bare Pd(111) slab, surface Pd atom (bonded to 9 Pd, and to Si of the adsorbate; level with the adsorbate-free surface's top heavy atom; one of 5 alike) beside reacted Si2Cl6 (split into Cl3Si (on Pd), 2 × Cl (on Pd) and ClSi (on Pd)), areal coverage of 0.95 per square nanometer / r²SCAN on r²SCAN+rVV10 geometries (remark: other products may be lower) / Bader charge of Pd (ground state) -0.14 e / Bader charge of Pd (with the core hole, counting its charge) 0.09 e / range of the initial-state Pd 3d5/2 shifts over the like atoms (highest less lowest) 0.46 eV
Pd substituted at the Ti position in non-crystalline Ru50Ti50, unweighted average over sites / r2SCAN (remark: a learned potential made the glass) / Bader charge of Pd -0.80 e / Bader volume of Pd 17.6 Å³ / magnetic moment of Pd 0 μB / distance from Pd to its nearest atom 2.45 Å
ScAl (Pm-3m, no. 221), palladium atom occupying an aluminum lattice site (PdAl) / r2SCAN / Bader charge of Pd -1.84 e / magnetic moment of Pd 0 μB / relaxation volume 0.7 Å³ / shortest Pd-Sc distance 2.75 Å / shortest Pd-Al distance 2.96 Å